Within DFT-r2SCAN, Ti2V2C3 [C2/m] is found to have a ρ_calc of 5.14 g/cm3, a cohesion energy of 6.75 eV atom⁻¹ and a Fermi-level density of states of 0.38 per eV per atom.

Within DFT-r2SCAN, Ba24Ge7O36(CO4) [I-4m2] is found to have a ρ_calc of 6.01 g/cm3, a ΔE vs. competing phases of 15 meV/atom and a cohesion energy of 5.44 eV atom⁻¹.

Within DFT-r2SCAN, CaRh3Si2 [P6/mmm] is found to have a ρ_calc of 6.97 g/cm3, a ΔE vs. competing phases of 36 meV/atom, a cohesion energy of 5.58 eV atom⁻¹ and a Fermi-level density of states of 0.32 per eV per atom.

Within DFT-r2SCAN, TaRhSi [Pnma] is found to have a ρ_calc of 11.92 g/cm3, a ΔE vs. competing phases of -150 meV/atom, a cohesion energy of 6.88 eV atom⁻¹ and a Fermi-level density of states of 0.17 per eV per atom.